Calculated properties

With r2SCAN (VASP), we obtain for Si on Ge's site at the coherent twin boundary on (111) in Ge [Fd-3m] (charge 0) (remark: not checked against measurements) an E_seg at the site nearest the fault plane, negative for binding of 0.010 eV and a segregation energy at the lowest-energy site near the fault (negative = bound) of -0.006 eV.
With PBEsol on r2SCAN geometries, we obtain for Fe on Al's site at the superlattice intrinsic stacking fault on (111) in Al3Sc [Pm-3m] (with a shift of 1/3[-1-12]) (remark: not checked against measurements) an E_seg at the site nearest the fault plane, negative for binding of -0.217 eV.
With HSE06 on r2SCAN geometries, we obtain for Sb substituting for Si at the (0001) single Shockley-type stacking fault, (4,2) in Zhdanov notation, in CSi [No. 186] (6H polytype, Zhdanov symbol read towards the Si-terminated face, charge state q = +1) (remark: not checked against measurements) a dopant segregation energy at the site closest to the fault plane, taken from the side of the polar fault with the lower dopant energy, negative values meaning segregation is favored of 0.058 eV and a minimum segregation energy over sites near the planar fault, for the side of the polar fault on which the defect has the lower energy, negative if bound to the fault of 0.005 eV.
With PBEsol on rescaled r2SCAN geometries (VASP), we obtain for Be replacing In at the coherent twin interface with (111) twin plane in InP [No. 216] (rotational twin, defect charge q = -1) (remark: not checked against measurements; uncertain by about 0.005 eV from the potential step across the fault) a dopant segregation energy at the site closest to the fault plane, taken from the side of the polar fault with the lower dopant energy, negative values meaning segregation is favored of 0.038 eV and a minimum segregation energy over sites near the planar fault, for the side of the polar fault on which the defect has the lower energy, negative if bound to the fault of 0.002 eV.
Calculations on Hf replacing W at the coherent twin interface with (112) twin plane in W [No. 229] with PBEsol on r2SCAN geometries (remark: not checked against measurements) yield an E_seg at the site nearest the fault plane, negative for binding of -0.040 eV.
With HSE06 on r2SCAN geometries (VASP), we obtain for Y on Ga's site at the coherent twin boundary on (111) in GaAs [F-43m] (a rotation twin, charge 0) (remark: not checked against measurements) an E_seg at the site nearest the fault plane, negative for binding of -0.071 eV and a segregation energy at the lowest-energy site near the fault (negative = bound) of -0.110 eV.
With r2SCAN meta-GGA, we obtain for sulfur on a ruthenium site at an I1-type (0001) stacking fault in Ru [No. 194] (remark: not checked against measurements; a lower structure may be missing) an E_seg at the site nearest the fault plane, negative for binding of -0.398 eV.
With PBEsol on r2SCAN geometries, we obtain for W replacing Pt at the coherent twin interface with (111) twin plane in Pt [No. 225] (remark: not checked against measurements; the reference site may not be converged) an E_seg at the site nearest the fault plane, negative for binding of -0.061 eV.